{"compound": "vanadium disulfide", "space_group": "P-3m1", "system": "Sb atom occupying a S lattice site, dopant: Sb, 12.5%", "method": "PBE+D3(BJ)", "DOS within ~0.4 eV of E_F [states/eV per atom]": 0.638, "near-E_F spin polarization [%]": 3.92, "cell spin magnetic moment [Bohr magnetons]": 1.418, "max. atomic spin moment m_s [Bohr magnetons]": 0.700}
{"compound": "Mg6S5Se", "space_group": "P3m1", "system": "As atom occupying a Se lattice site, 1 of 4 replaced", "method": "HSEsol", "computed maximum gap around the Fermi energy [eV]": 2.138, "computed energy separation between the highest filled and lowest empty states [eV]": 0.000}
{"compound": "CeNi2SiGe", "space_group": "I4mm", "method": "PET-OMat-S (machine-learned potential)", "formation energy per atom [eV atom⁻¹]": -0.7}
{"compound": "SnPtS2Se2", "space_group": "C2/m", "system": "2D sheet, 1-layer-thick film", "method": "vdW-DF2", "cleaving energy [J m-2]": 0.3}
{"compound": "zinc-blende SiGe", "space_group": "F-43m", "system": "neutral H interstitial, 54-atom cell", "method": "PW91", "remark": "doubtful: the moment doesn't fit the electron count, so bands are partly filled on this k-mesh", "cell spin magnetic moment [Bohr magnetons]": 0.592, "max. atomic spin moment m_s [Bohr magnetons]": 0.051}
{"compound": "diamond cubic silicon", "method": "HSE06@PBE", "computed band gap [eV]": 1.1, "expt.": "band gap = 1.12 eV (cubic, 298 K)"}
{"compound": "Si4GeSn3", "space_group": "P2", "system": "neutral Ge vacancy, 32-atom cell, from the pure elements", "method": "GGA-PBEsol", "remark": "doubtful: it includes the strain energy of another functional's geometry", "formation energy [eV]": 1.6}
{"compound": "ordered Ga0.75Al0.25N(11-20)", "space_group": "P3m1", "system": "slab thickness = 6.3 Å", "method": "rev-vdW-DF2", "remark": "doubtful: it includes the strain energy of another functional's geometry", "surface energy σ [J m-2]": 2.1}